DFT results

MgGeSi<sub>2</sub>N<sub>4</sub> (I-4, #82), at 8 gigapascals; CHGNet 0.3.0 (machine-learned potential); volume per atom: 10.8 A^3/atom